Simulation summary

interstitial O near the interface of amorphous HfO2 on amorphous In2O3, 1.1 Å into the amorphous In2O3 from interface 2, bonded to 2 In + 1 O at charge +2, bonded to 1 Hf + 3 In at charge -2 by HSE06 (remark: one site in one model; one charge is only metastable; the glass itself may hold the carrier; includes a wider rearrangement of the stack; the defect moves or rebonds away from this site; not converged with the cell's size; this method missed its lab check) → (0/-1) charge transition level above the VBM of amorphous In2O3 2.39 eV, trap depth below the conduction band of amorphous In2O3, 0/-1 transition -0.35 eV, (0/-1) charge transition level above the VBM of amorphous HfO2 2.41 eV, trap depth below the conduction band of amorphous HfO2, 0/-1 transition 3.14 eV